Computed values

When *HCOOH → *COOH + *H on CH2CHCH2*-precovered Rh(211), 2.8 CH2CHCH2* nm⁻² (1.07 nm² cell) is calculated with harmonic transition-state theory on optB88-vdW//rev-vdW-DF2 (remark: the same calculation in rev-vdW-DF2 missed its lab check on clean surfaces' barriers; the layer rearranges into a higher form than its reference, and a lower one may exist), the lg(k_fwd/s⁻¹) at 200 °C is 9.5, the lg(k_fwd/s⁻¹) at 300 °C is 10.0, the lg(k_fwd/s⁻¹) at 400 °C is 10.4 and the log10 of the reverse rate constant in s⁻¹ at 300 °C, per site at unit coverages is 5.1.

We ran harmonic transition-state theory on r2SCAN+rVV10//rev-vdW-DF2 on the reaction Ru(cymene)(chd)* → Ru(cyclo[C(CH(CH2)(CH3))CHCHC(CH3)CHCH])(chd)* + H* on Ru(10-15) precovered with 5.9 NH per nm² (1.69 nm² cell, chd: 1,3-cyclohexadiene, cymene: p-cymene) (remark: the same calculation in rev-vdW-DF2 missed its lab check on clean surfaces' barriers; the layer rearranges into a higher form than its reference, and a lower one may exist; an adsorbate's ring lies on the surface, and has nearly left its metal; an adsorbed state may be short-lived; the search may have missed a lower arrangement of the layer; a lower path, on which other bonds change too, may exist; may be too fast, as any rise to the separated fragments isn't counted) and found that its lg(k_fwd/s⁻¹) at 200 °C is 3.5, its lg(k_fwd/s⁻¹) at 300 °C is 5.0 and its lg(k_fwd/s⁻¹) at 400 °C is 6.1.

We ran harmonic transition-state theory on rev-vdW-DF2 on surface F-transfer reaction Al(N(CH3)2)3* + ZrF4* → Al(N(CH3)2)3F* + ZrF3* on ZrAl3(110) (D023 structure, Al-terminated) (remark: this method missed its lab check on barriers) and found that its log10(kf/s⁻¹) at 200 °C, per site at unit coverages is -3.1, its log10(kf/s⁻¹) at 300 °C, per site at unit coverages is -0.1, its log10(kf/s⁻¹) at 400 °C, per site at unit coverages is 2.0 and its log10 of the reverse rate constant in s⁻¹ at 300 °C, per site at unit coverages is 8.7.

When the surface reaction HfBr4* + SiCl3* → HfBr3* + SiBrCl3* on an Si-terminated (210) slab of HfSi (axes b < c < a) is calculated with harmonic transition-state theory on rev-vdW-DF2 (remark: this method missed its lab check on barriers; only an estimate, as no saddle converged), the log10(kf/s⁻¹) at 200 °C, per site at unit coverages is -9.9, the log10(kf/s⁻¹) at 300 °C, per site at unit coverages is -5.7, the log10(kf/s⁻¹) at 400 °C, per site at unit coverages is -2.7 and the log10 of the reverse rate constant in s⁻¹ at 300 °C, per site at unit coverages is 13.1.

When the reaction Al(N(CH3)2)2(acac)* → Al(N(CH3)2)2* + acac* on Al/Cu-terminated θ-CuAl2(101) (acac: acetylacetonate) is calculated with harmonic transition-state theory on RPBE//rev-vdW-DF2 (remark: the surface itself rearranges), the lg(k_fwd/s⁻¹) at 200 °C is 5.4, the lg(k_fwd/s⁻¹) at 300 °C is 6.8, the lg(k_fwd/s⁻¹) at 400 °C is 7.8, the log10 of the reverse rate constant in s⁻¹ at 300 °C, per site at unit coverages is 10.1 and the base-10 logarithm of the reactive sticking coefficient at 300 °C is -12.2.

When the reaction PtF6* → PtF5* + F* on Pt(111) is calculated with harmonic transition-state theory on RPBE//rev-vdW-DF2, the lg(k_fwd/s⁻¹) at 200 °C is 3.4, the lg(k_fwd/s⁻¹) at 300 °C is 5.1, the lg(k_fwd/s⁻¹) at 400 °C is 6.3, the log10 of the reverse rate constant in s⁻¹ at 300 °C, per site at unit coverages is 4.3 and the base-10 logarithm of the reactive sticking coefficient at 300 °C is 0.0.

We ran harmonic transition-state theory on RPBE//rev-vdW-DF2 on the surface reaction Ta(CH3)3Cl2_ad → Ta(CH2)(CH3)2Cl2_ad + H_ad on Si-terminated TaSi2(10-12) in the presence of 17.7 coadsorbed Ta per nm² (1.53 nm² cell) (remark: the surface itself rearranges; it may split as it lands; the layer has a lower arrangement that the search missed; may be too fast, as any rise to the separated fragments isn't counted) and found that its lg(k_fwd/s⁻¹) at 200 °C is 10.5, its lg(k_fwd/s⁻¹) at 300 °C is 11.2 and its lg(k_fwd/s⁻¹) at 400 °C is 11.8.

We ran harmonic transition-state theory on RPBE//rev-vdW-DF2 on the surface reaction IrF(ads) + H(ads) → Ir(ads) + HF(ads) on Ir(100) (remark: the saddle is only one stage's, and another may be higher; DFT didn't follow the whole path) and found that its log10(kf/s⁻¹) at 200 °C, per site at unit coverages is -2.4, its log10(kf/s⁻¹) at 300 °C, per site at unit coverages is 0.4, its log10(kf/s⁻¹) at 400 °C, per site at unit coverages is 2.3 and its log10 of the reverse rate constant in s⁻¹ at 300 °C, per site at unit coverages is 10.4.

When the loss of one H atom from adsorbed CH3CH2OH to the Mo(110) surface, leaving CH2CH2OH* and H*, at an iodine precoverage of 5.3 atoms per nm² (1.12 nm² cell) is calculated with harmonic transition-state theory on RPBE//rev-vdW-DF2 (remark: the layer rearranges into a higher form than its reference, and a lower one may exist; the barrier may be too high, as the path starts above the reactants' lowest state; the reactant is unbound in this method, so this means little), the lg(k_fwd/s⁻¹) at 200 °C is -5.4, the lg(k_fwd/s⁻¹) at 300 °C is -2.5 and the lg(k_fwd/s⁻¹) at 400 °C is -0.4.

When the reaction Ti(CH3)Cl3* → TiCl3* + CH3* on Si-terminated C54-TiSi2(111) precovered with 3.7 N(CH3)2 per nm² (1.36 nm² cell) is calculated with harmonic transition-state theory on optB88-vdW//rev-vdW-DF2 (remark: the same calculation in rev-vdW-DF2 missed its lab check on clean surfaces' barriers; the barrier may be far too high, as the path may not begin at the reactant's lowest pose; may be too fast, as any rise to the separated fragments isn't counted), the lg(k_fwd/s⁻¹) at 200 °C is 3.8, the lg(k_fwd/s⁻¹) at 300 °C is 5.2 and the lg(k_fwd/s⁻¹) at 400 °C is 6.2.

We ran harmonic transition-state theory on RPBE//rev-vdW-DF2 on H atom transfer from adsorbed AlHI2 to the Al-terminated Ni2Al3(10-11) surface, leaving AlI2* and found that its lg(k_fwd/s⁻¹) at 200 °C is 8.8, its lg(k_fwd/s⁻¹) at 300 °C is 9.5, its lg(k_fwd/s⁻¹) at 400 °C is 10.0, its log10 of the reverse rate constant in s⁻¹ at 300 °C, per site at unit coverages is 9.2 and its base-10 logarithm of the reactive sticking coefficient at 300 °C is 0.0.

We ran harmonic transition-state theory on r2SCAN+rVV10//rev-vdW-DF2 on the reaction NiCp(NO)* → Ni(Cp)* + NO* on Ni-terminated δ-Ni2Si(100) (axes b < a < c) precovered with 3.8 Cl per nm² (1.05 nm² cell) (remark: the same calculation in rev-vdW-DF2 missed its lab check on clean surfaces' barriers; the layer rearranges into a higher form than its reference, and a lower one may exist; an adsorbate's ring lies on the surface, and has nearly left its metal; may be too fast, as any rise to the separated fragments isn't counted) and found that its lg(k_fwd/s⁻¹) at 200 °C is 7.0, its lg(k_fwd/s⁻¹) at 300 °C is 8.2 and its lg(k_fwd/s⁻¹) at 400 °C is 9.0.